[PBEsol] MgO: MgO with 2 B, 1 C and 2 O added, and 2 Mg removed, structure 0e6e04: energy from the start = -11.35 eV